AlGdPdZn2 [Imm2] by PBEsol (remark: without LO-TO splitting) => maximum zone-center phonon frequency (no LO-TO splitting) 275 1/cm
SrMgAuGe2 [I-4m2] by optPBE-vdW => mean atomic volume 22.5 Å³ per atom